compound & space group & case & method & result \\
\hline
GaB3N4 & No. 44 & - & r²SCAN+D3(BJ) & volume per atom 10.4 Å³/atom \\
CClN & P4/nmm & - & LDA & theoretical band gap 5.97 eV \\
Bi2O2Te & No. 139 & - & PET-OMAD-S (machine-learned potential) & volume per atom 19.8 Å³/atom \\
GaSbSe & No. 8 & - & r²SCAN+rVV10 & smallest first-neighbour distance of selenium 2.449 Å; longest Se–X distance (X = first-shell neighbor) 2.488 Å \\
C14H20CuF12N2O2 & No. 13 & at p = 1.5 GPa & LDA & theoretical band gap 1.18 eV \\
Ga6InN4As3 & No. 160 & +0.5% biaxial strain parallel to (0001) & HSE06 & volume per atom 16.6 Å³/atom \\
vacancy-ordered double perovskite PtRb2Cl6 & No. 225 & - & PBEsol & effective mass of electrons 0.69 m_e \\
BiYO2Te & No. 11 & - & LDA (VWN) & hole eff. mass (directional harmonic avg.) 0.378 m_e \\
ZrSeTe & C2/m & - & rev-vdW-DF2 & volume per atom 27.7 Å³/atom \\
B2SbAs & No. 156 & - & HSE06 & ρ 5.770 g/cm3; mean distance to the closest neighbouring atom 2.119 Å \\
LaFe4Al8 & I4/mmm & -0.75% biaxial strain in the (001) plane & SevenNet-l3i5 (machine-learned potential) & strain-induced change in total energy 1.242 meV/atom; average of the two in-plane principal stresses (tension taken as positive) -1.714 GPa \\
Al3InSbAs3 & No. 156 & - & r²SCAN & enthalpy of formation -0.43 eV/atom \\